Pt4Ti2HfAs4 [No. 121] / DFT-r2SCAN / calculated band gap 0.9 eV
PbSiGe2 [No. 25] / DFT-PBEsol / ΔH_f 0.2 eV atom⁻¹
Bi2S2Te [No. 12] / N12 (remark: doubtful) / mean clamped-ion dielectric constant 17.17 / mean long-wavelength refractive index 4.143
NbCo2Si2 [No. 139], +0.8% isotropic strain within the (100) plane / DFT-r2SCAN / minimum optical phonon frequency ω_min at the Γ point (imaginary modes negative) 146.1 cm⁻¹
Cu2TiCaGe [No. 119] / PET-OMat-S (machine-learned potential) / ΔH_f -0.2 eV atom⁻¹
Co3Al [Fm-3m] / DFT-HSE06 / electronic density of states near the Fermi level (within about 0.2 eV) 0.452 states/eV per atom / spin polarization near the Fermi level -48.39 % / largest single-site spin moment (m_max) 2.275 μB
Sn3Si5GeC3 [No. 8], +3% isotropic strain within the (001) plane / DFT-HSE06 / strain energy per atom 24.92 meV/atom / half-trace of the in-plane stress tensor (compression negative) 6.947 GPa
Al3NiWNb [No. 160] / optB88-vdW / calculated band gap 0.0 eV
ZnPb4TeSe4 [No. 87] / DFT-PBEsol / c11 96.48 GPa / c12 29.95 GPa / c13 13.30 GPa / c33 116.5 GPa / c44 12.05 GPa
ZnCd2S2Te [No. 156] / DFT-HSE06 / calculated band gap 0.5 eV
Au2MgCa [No. 123], +2.4% shear deformation between [100] and [001] / DFT-r2SCAN (remark: without LO-TO splitting) / highest Γ-point phonon frequency 243 cm⁻¹
Al2Cu2S2TeSe [No. 1] / DFT-PBEsol / volume per atom 21 Å³/atom
Ga3In2N3As2 [No. 160] / DFT-PBEsol / ΔH_f 0.0 eV atom⁻¹
Ga2Cu2HfMg [No. 164] / PET-OMAD-S (machine-learned potential) / volume per atom 16 Å³/atom
SnTiZrS6 [No. 156], +1% strain applied along the [11-20] axis / rVV10 (remark: doubtful: the cells may differ in a second way, such as a distortion that only some of them made, so their differences needn't come from the stated change) / calculated direct band gap 0.476 eV
Al5Cu4Ru [No. 123] / DFT-r2SCAN / density ρ 6.248 g cm⁻³ / mean nearest-neighbor separation 2.551 Å / lattice constant a 3.025 Å / unit cell dimension c 14.24 Å / average distance from the Cu site to its 14 nearest neighbors 2.742 Å
Ga2LiGe [No. 123] / rVV10 / electronic density of states near the Fermi level (within about 0.2 eV) 0.301 states/eV per atom
B3NP2 [No. 44], +2.4% strain applied along the [001] axis / DFT-HSE06 / calculated direct band gap 2.005 eV
Cs3PS3 [No. 160] / DFT-PBEsol / ΔH_f -1.0 eV atom⁻¹
AuK2BrCl3 [No. 38] / optB88-vdW (remark: doubtful: it includes the strain energy of another functional's geometry) / ΔH_f -1.4 eV atom⁻¹
Mg3ZnO4 [Pm-3m], +1% biaxial strain in the (001) plane / N12 / volume per atom 9 Å³/atom
zinc-blende CdS, +2% strain along [001], no Poisson relaxation / r2SCAN+D3(BJ) / calculated band gap 1.5 eV [observed: unstrained CdS (sphalerite, F-43m): band gap = 2.42 eV (298 K)]
InGaAlP3 [P3m1], +0.5% biaxial strain in the (0001) plane / DFT-r2SCAN / volume per atom 22 Å³/atom
BaO [P63/m] / DFT (LDA) / relative energy vs. the P63/mmc polymorph 179.8 meV/atom